Calculations on C on Si's site with added F near the interface of SiO2 on the polar faces of 4H-SiC (5.8 Å into the 4H-SiC from interface 1, the Si face, (0001), of 4H-SiC against SiO2) with hybrid DFT (HSE06) (remark: one site in one model; includes a wider rearrangement of the stack; this method missed its lab check) yield a +3/+1 trap level above the valence band edge of 4H-SiC of 0.84 eV.